Formula & Space group & Case & Functional & Result \\
\hline
Al$_{2}$O$_{3}$ & - & Al primary knock-on atom (PKA), corundum, CN = 6 (O), 190 atoms, 0 K, one run with E$_{PKA}$ = 81 eV, direction [1 -0.12 -0.88 -0.05], 38° off a PKA-to-ligand vector, impact parameter b = 0.8 Å to Al 2.7 Å ahead & r2SCAN molecular dynamics & time of maximum potential energy 58.9 fs; PKA displacement at the potential energy maximum 2.78 angstrom; minimum Al–Al pair separation r$_{min}$ attained in the simulation box 1.30 angstrom; minimum Al–O distance reached in the cell 1.16 angstrom; minimum O–O pair separation r$_{min}$ attained in the simulation box 1.30 angstrom \\
HfO$_{2}$ & - & O primary knock-on atom (PKA), monoclinic baddeleyite structure, axes a < b < c, β = 99°, bonded to 3 Hf, 192-atom cell at 0 K, kicked along [-1 -0.35 0.36], 68° from pointing at a bonded neighbour, on a line that passes 0.8 Å from the Hf atom 3.5 Å ahead, one trajectory after a recoil of 35.7 eV & r2SCAN molecular dynamics & time of maximum potential energy 25.6 fs; PKA displacement at the potential energy maximum 3.11 angstrom; minimum Hf–Hf pair separation r$_{min}$ attained in the simulation box 2.88 angstrom; minimum Hf–O distance reached in the cell 1.40 angstrom; minimum O–O pair separation r$_{min}$ attained in the simulation box 1.23 angstrom \\
AlN & P63mc & recoiling Al atom, wurtzite structure, bonded to 4 N, 192-atom cell at 0 K, kicked about 3° off the line of one of its bonds, away from that neighbour, 67° from pointing at a bonded neighbour, 72° from the c axis, on a line that passes 1.3 Å from the Al atom 4.2 Å ahead, one trajectory after a recoil of 29.7 eV & r2SCAN molecular dynamics & time of maximum potential energy 60.6 fs; PKA displacement at the potential energy maximum 3.34 angstrom; minimum Al–Al pair separation r$_{min}$ attained in the simulation box 1.82 angstrom; minimum Al–N distance reached in the cell 1.59 angstrom; minimum N–N pair separation r$_{min}$ attained in the simulation box 2.59 angstrom \\
cubic C & Fd$\bar{3}$m, #227 & C primary knock-on atom (PKA), PKA coordinated by 4 C, 184-atom supercell, 0 K, recoil direction [-1 0.19 0], 47° from the direction to a bonded neighbor, impact parameter 0.7 Å with the C atom 3.5 Å ahead, single trajectory, PKA energy 35.7 eV & r2SCAN molecular dynamics & time of maximum potential energy 19.9 fs; PKA displacement at the potential energy maximum 2.35 angstrom; minimum C–C pair separation r$_{min}$ attained in the simulation box 1.13 angstrom \\
SiO$_{2}$ & - & Si primary knock-on atom (PKA), α-quartz structure, bonded to 4 O, 180-atom cell at 0 K, kicked about 3° off the line of one of its bonds, away from that neighbour, 66° from pointing at a bonded neighbour, 68° from the c axis, on a line that passes 1.4 Å from the Si atom 4.7 Å ahead, one trajectory after a recoil of 39.1 eV & r2SCAN molecular dynamics & time of maximum potential energy 133.0 fs; PKA displacement at the potential energy maximum 5.07 angstrom; minimum O–O pair separation r$_{min}$ attained in the simulation box 2.19 angstrom; minimum O–Si distance reached in the cell 1.40 angstrom; minimum Si–Si pair separation r$_{min}$ attained in the simulation box 1.92 angstrom \\
Si$_{3}$N$_{4}$ & - & N primary knock-on atom (PKA), β-Si3N4 structure, on a threefold axis, bonded to 3 Si, 182-atom cell at 0 K, kicked along [-0.81 1 -0.19 -0.42], 18° from pointing at a bonded neighbour, on a line that passes 0.6 Å from the Si atom 1.6 Å ahead, one trajectory after a recoil of 32.6 eV & r2SCAN molecular dynamics & time of maximum potential energy 55.5 fs; PKA displacement at the potential energy maximum 3.26 angstrom; minimum N–N pair separation r$_{min}$ attained in the simulation box 1.29 angstrom; minimum N–Si distance reached in the cell 1.11 angstrom; minimum Si–Si pair separation r$_{min}$ attained in the simulation box 2.37 angstrom \\